DFT results

ordered Ge$_{0.25}$Si$_{0.75}$ (R3m), (0001) plane strained biaxially by +0.8% by hybrid DFT (HSE06) → calculated smallest direct gap 1.654 eV
NaSrZnBi (F-43m), on the lattice of NaSrHgBi by hybrid DFT (HSE06) → calculated smallest direct gap 0.415 eV
In$_3$AlPAs$_3$ (P3m1) by DFT (PBEsol) → calculated smallest direct gap 0.167 eV
MgCd3SeTe3 (Pmm2), -2% uniaxial strain along [010] by PBE0-1/3 → calculated smallest direct gap 2.841 eV